Simulation summary

ZrSi<sub>3</sub>O<sub>8</sub> (space group P-4m2), on the lattice of GeSi3O8
functional: DFT-PBE
calculated band gap: 4.85 eV